Calculated properties

| formula | space group | system | theory | remark | formation energy [eV] |
|---|---|---|---|---|---|
| SrZrPd2 | P4/mmm, tetragonal | neutral Va_Sr defect, 32-atom simulation cell, with respect to the elemental phases | r2SCAN+D3(BJ) | - | 1.20 |
| tellurium trioxide | P6322, hexagonal | neutral H_i defect, 48-atom host supercell, O-rich regime | MACE-MPA-0 (machine-learned potential) | - | -1.65 |
| Ga3Al5N7P | P3m1 | neutral Al-on-Ga antisite (site 1 of 3), 48-atom cell, from the pure elements | r2SCAN meta-GGA | - | -1.91 |
| MgCu2In | P63/mmc, hexagonal | neutral Va_Cu defect, 32-atom simulation cell, with respect to the elemental phases | DFT-LDA | doubtful: it includes the strain energy of another functional's geometry | 0.72 |
| Mo4SSeTe6 | Cm, monoclinic | neutral Se_Te defect (site 3 of 6), 24-atom simulation cell, with respect to the elemental phases | optB88-vdW | doubtful: it includes the strain energy of another functional's geometry | -0.83 |
| Ta2Ru | Cmcm, orthorhombic | neutral Va_Ru defect, 36-atom host supercell, Ru-rich regime | HSE06 hybrid DFT | doubtful: it includes the strain energy of another functional's geometry | 2.85 |
| In2GaAl3Sb6 | Pmm2, orthorhombic | neutral Va_Al defect (site 2 of 2), 48-atom simulation cell, with respect to the elemental phases | WC | doubtful: it includes the strain energy of another functional's geometry | 2.18 |
| Y4Co4Ga | C2/m, monoclinic | neutral Co_i defect, 27-atom simulation cell, with respect to the elemental phases | HSE06 hybrid DFT | doubtful: it includes the strain energy of another functional's geometry | 2.17 |